Calculated properties

Formula	Space group	Method	Formation energy per atom [eV per atom]
tetragonal indium tantalum oxide (InTaO4)	I41md	HSE06	-2.42